{"compound": "PdNiY2", "space_group": "No. 11", "method": "r²SCAN", "average QTAIM atomic volume of Y [Å^3]": 16.5, "average QTAIM atomic volume of Ni [Å^3]": 23.7, "average QTAIM atomic volume of Pd [Å^3]": 28.1}
{"compound": "CoLa2GeN", "space_group": "No. 11", "method": "r²SCAN", "average QTAIM atomic volume of La [Å^3]": 22.5, "average QTAIM atomic volume of Co [Å^3]": 16.0, "average QTAIM atomic volume of Ge [Å^3]": 28.7, "average QTAIM atomic volume of N [Å^3]": 15.1}
{"compound": "Sc2Al", "space_group": "P63/mmc", "method": "r²SCAN", "average QTAIM atomic volume of Sc [Å^3]": 14.1, "average QTAIM atomic volume of Al [Å^3]": 35.6}
{"compound": "In16Pt7Dy2", "space_group": "No. 65", "method": "r²SCAN", "average QTAIM atomic volume of Dy [Å^3]": 17.7, "average QTAIM atomic volume of Pt [Å^3]": 25.1, "average QTAIM atomic volume of In [Å^3]": 20.7}
{"compound": "GaZnAu2Mg", "space_group": "No. 156", "method": "r²SCAN", "average QTAIM atomic volume of Mg [Å^3]": 6.1, "average QTAIM atomic volume of Au [Å^3]": 26.6, "average QTAIM atomic volume of Zn [Å^3]": 15.0, "average QTAIM atomic volume of Ga [Å^3]": 16.7}
{"compound": "Cu2BiSe3", "space_group": "No. 12", "method": "r2SCAN+rVV10", "average QTAIM atomic volume of Bi [Å^3]": 24.5, "average QTAIM atomic volume of Cu [Å^3]": 13.6, "average QTAIM atomic volume of Se [Å^3]": 29.0}
{"compound": "BaAcF5", "space_group": "C2/c", "method": "r²SCAN", "average QTAIM atomic volume of Ba [Å^3]": 24.2, "average QTAIM atomic volume of Ac [Å^3]": 20.6, "average QTAIM atomic volume of F [Å^3]": 15.4}
{"compound": "Sm2H4S", "space_group": "No. 166", "method": "r²SCAN", "average QTAIM atomic volume of Sm [Å^3]": 16.6, "average QTAIM atomic volume of H [Å^3]": 8.0, "average QTAIM atomic volume of S [Å^3]": 24.9}
{"compound": "Sr2Au4InAl3", "space_group": "P-4m2", "method": "r²SCAN", "average QTAIM atomic volume of Sr [Å^3]": 18.9, "average QTAIM atomic volume of Au [Å^3]": 32.2, "average QTAIM atomic volume of In [Å^3]": 21.6, "average QTAIM atomic volume of Al [Å^3]": 10.9}
{"compound": "C12H16Cl4CuN2", "space_group": "No. 15", "method": "r2SCAN+rVV10", "average QTAIM atomic volume of N [Å^3]": 13.1, "average QTAIM atomic volume of H [Å^3]": 5.7, "average QTAIM atomic volume of Cu [Å^3]": 12.8, "average QTAIM atomic volume of C [Å^3]": 10.3, "average QTAIM atomic volume of Cl [Å^3]": 32.5}
{"compound": "Ir3WTi4", "space_group": "No. 139", "method": "r²SCAN", "average QTAIM atomic volume of Ti [Å^3]": 9.0, "average QTAIM atomic volume of W [Å^3]": 19.4, "average QTAIM atomic volume of Ir [Å^3]": 21.6}
{"compound": "Sc3Se", "space_group": "No. 82", "method": "r²SCAN", "average QTAIM atomic volume of Sc [Å^3]": 18.5, "average QTAIM atomic volume of Se [Å^3]": 29.0}
{"compound": "K5SiO5H", "space_group": "No. 12", "method": "r²SCAN", "average QTAIM atomic volume of K [Å^3]": 19.4, "average QTAIM atomic volume of H [Å^3]": 3.3, "average QTAIM atomic volume of Si [Å^3]": 2.9, "average QTAIM atomic volume of O [Å^3]": 18.8}
{"compound": "RuLa2Ba", "space_group": "No. 166", "method": "r²SCAN", "average QTAIM atomic volume of Ba [Å^3]": 54.4, "average QTAIM atomic volume of La [Å^3]": 35.3, "average QTAIM atomic volume of Ru [Å^3]": 34.0}
{"compound": "GaAgSe2", "space_group": "No. 115", "method": "r2SCAN+rVV10", "average QTAIM atomic volume of Ag [Å^3]": 23.1, "average QTAIM atomic volume of Ga [Å^3]": 14.8, "average QTAIM atomic volume of Se [Å^3]": 29.9}
{"compound": "Ti6Ni5Cu", "space_group": "P-1", "method": "r²SCAN", "average QTAIM atomic volume of Ti [Å^3]": 10.4, "average QTAIM atomic volume of Ni [Å^3]": 16.7, "average QTAIM atomic volume of Cu [Å^3]": 16.3}